According to PBE, NaAgSc2Se4 [P4/mmm] has a volume per atom of 22 Å³/atom.